Computed values

Q: What does hybrid DFT (HSE06) give for CoSc3O6 [#148] (temperature: 300)?
A: The HSE06 BTE lattice thermal conductivity κL in the best-conducting direction at room temperature is 21.49 W m⁻¹ K⁻¹, the κL,avg (300 K, isotopically pure, BTE, HSE06) is 20.70 W m⁻¹ K⁻¹, the four-phonon scattering fraction for heat-carrying phonons at room temperature (BTE, HSE06) is 2.1 %, the cutoff MFP giving half of the total lattice thermal conductivity at room temperature by the BTE with the HSE06 hybrid functional is 73.6 nm, the a-axis lattice thermal conductivity at room temperature (BTE, HSE06) is 21.49 W m⁻¹ K⁻¹ and the HSE06-BTE κl ∥ b at room temperature is 21.49 W m⁻¹ K⁻¹.

Q: What does hybrid DFT (HSE06) give for AuIrS2 [#166] (temperature: 300)?
A: The HSE06 BTE lattice thermal conductivity κL in the best-conducting direction at room temperature is 55.14 W m⁻¹ K⁻¹, the κL,avg (300 K, isotopically pure, BTE, HSE06) is 54.74 W m⁻¹ K⁻¹, the four-phonon scattering fraction for heat-carrying phonons at room temperature (BTE, HSE06) is 13.0 %, the cutoff MFP giving half of the total lattice thermal conductivity at room temperature by the BTE with the HSE06 hybrid functional is 199.8 nm, the a-axis lattice thermal conductivity at room temperature (BTE, HSE06) is 55.14 W m⁻¹ K⁻¹ and the HSE06-BTE κl ∥ b at room temperature is 55.14 W m⁻¹ K⁻¹.

Q: What does hybrid DFT (HSE06) give for BeAl10O16 [R3m] (temperature: 300, grain: 20)?
A: The HSE06 BTE lattice thermal conductivity κL in the best-conducting direction at room temperature is 12.92 W m⁻¹ K⁻¹, the κL,avg (300 K, isotopically pure, BTE, HSE06) is 11.94 W m⁻¹ K⁻¹, the four-phonon scattering fraction for heat-carrying phonons at room temperature (BTE, HSE06) is 9.1 %, the cutoff MFP giving half of the total lattice thermal conductivity at room temperature by the BTE with the HSE06 hybrid functional is 32.9 nm, the a-axis lattice thermal conductivity at room temperature (BTE, HSE06) is 12.92 W m⁻¹ K⁻¹ and the HSE06-BTE κl ∥ b at room temperature is 12.92 W m⁻¹ K⁻¹.

Q: What does hybrid DFT (HSE06) give for CaRh2O4 [Pnma]?
A: The HSE06 BTE lattice thermal conductivity κL in the best-conducting direction at room temperature is 40.26 W m⁻¹ K⁻¹.

Q: What does hybrid DFT (HSE06) give for KYMg4Se4S2 [#164] (temperature: 300)?
A: The HSE06 BTE lattice thermal conductivity κL in the best-conducting direction at room temperature is 9.28 W m⁻¹ K⁻¹, the κL,avg (300 K, isotopically pure, BTE, HSE06) is 7.21 W m⁻¹ K⁻¹, the four-phonon scattering fraction for heat-carrying phonons at room temperature (BTE, HSE06) is 13.0 %, the cutoff MFP giving half of the total lattice thermal conductivity at room temperature by the BTE with the HSE06 hybrid functional is 28.8 nm, the a-axis lattice thermal conductivity at room temperature (BTE, HSE06) is 9.28 W m⁻¹ K⁻¹ and the HSE06-BTE κl ∥ b at room temperature is 9.28 W m⁻¹ K⁻¹.

Task: estimate the hybrid DFT (HSE06) result for delafossite CuRhO2 [R-3m] (temperature: 300).
Answer: HSE06 BTE lattice thermal conductivity κL in the best-conducting direction at room temperature 117.64 W m⁻¹ K⁻¹, κL,avg (300 K, isotopically pure, BTE, HSE06) 116.57 W m⁻¹ K⁻¹, four-phonon scattering fraction for heat-carrying phonons at room temperature (BTE, HSE06) 12.0 %, cutoff MFP giving half of the total lattice thermal conductivity at room temperature by the BTE with the HSE06 hybrid functional 147.2 nm, a-axis lattice thermal conductivity at room temperature (BTE, HSE06) 117.64 W m⁻¹ K⁻¹ and HSE06-BTE κl ∥ b at room temperature 117.64 W m⁻¹ K⁻¹

Task: estimate the hybrid DFT (HSE06) result for Zn5SeS4 [I-4] (temperature: 300).
Answer: HSE06 BTE lattice thermal conductivity κL in the best-conducting direction at room temperature 23.42 W m⁻¹ K⁻¹, κL,avg (300 K, isotopically pure, BTE, HSE06) 24.17 W m⁻¹ K⁻¹, four-phonon scattering fraction for heat-carrying phonons at room temperature (BTE, HSE06) 15.0 %, cutoff MFP giving half of the total lattice thermal conductivity at room temperature by the BTE with the HSE06 hybrid functional 263.3 nm, a-axis lattice thermal conductivity at room temperature (BTE, HSE06) 23.42 W m⁻¹ K⁻¹ and HSE06-BTE κl ∥ b at room temperature 23.42 W m⁻¹ K⁻¹

Q: What does hybrid DFT (HSE06) give for CsKPdC2 [#12] (temperature: 300)?
A: The HSE06 BTE lattice thermal conductivity κL in the best-conducting direction at room temperature is 9.19 W m⁻¹ K⁻¹, the κL,avg (300 K, isotopically pure, BTE, HSE06) is 3.68 W m⁻¹ K⁻¹, the four-phonon scattering fraction for heat-carrying phonons at room temperature (BTE, HSE06) is 21.6 %, the cutoff MFP giving half of the total lattice thermal conductivity at room temperature by the BTE with the HSE06 hybrid functional is 10.7 nm, the a-axis lattice thermal conductivity at room temperature (BTE, HSE06) is 0.92 W m⁻¹ K⁻¹ and the HSE06-BTE κl ∥ b at room temperature is 0.86 W m⁻¹ K⁻¹.

Q: What does hybrid DFT (HSE06) give for MgGa2GeN4 [#31] (temperature: 300)?
A: The HSE06 BTE lattice thermal conductivity κL in the best-conducting direction at room temperature is 96.78 W m⁻¹ K⁻¹, the κL,avg (300 K, isotopically pure, BTE, HSE06) is 101.60 W m⁻¹ K⁻¹, the four-phonon scattering fraction for heat-carrying phonons at room temperature (BTE, HSE06) is 2.5 %, the cutoff MFP giving half of the total lattice thermal conductivity at room temperature by the BTE with the HSE06 hybrid functional is 454.2 nm, the a-axis lattice thermal conductivity at room temperature (BTE, HSE06) is 95.37 W m⁻¹ K⁻¹ and the HSE06-BTE κl ∥ b at room temperature is 91.40 W m⁻¹ K⁻¹.

Task: estimate the hybrid DFT (HSE06) result for Sc2TiO5 [#36].
Answer: HSE06 BTE lattice thermal conductivity κL in the best-conducting direction at room temperature 9.94 W m⁻¹ K⁻¹

Q: What does hybrid DFT (HSE06) give for YNi2ScO7 [#74] (temperature: 300)?
A: The HSE06 BTE lattice thermal conductivity κL in the best-conducting direction at room temperature is 3.52 W m⁻¹ K⁻¹, the κL,avg (300 K, isotopically pure, BTE, HSE06) is 3.15 W m⁻¹ K⁻¹, the four-phonon scattering fraction for heat-carrying phonons at room temperature (BTE, HSE06) is 15.0 %, the cutoff MFP giving half of the total lattice thermal conductivity at room temperature by the BTE with the HSE06 hybrid functional is 8.2 nm, the a-axis lattice thermal conductivity at room temperature (BTE, HSE06) is 3.27 W m⁻¹ K⁻¹ and the HSE06-BTE κl ∥ b at room temperature is 3.52 W m⁻¹ K⁻¹.

Q: What does hybrid DFT (HSE06) give for Te2O5 [#15]?
A: The HSE06 BTE lattice thermal conductivity κL in the best-conducting direction at room temperature is 8.96 W m⁻¹ K⁻¹.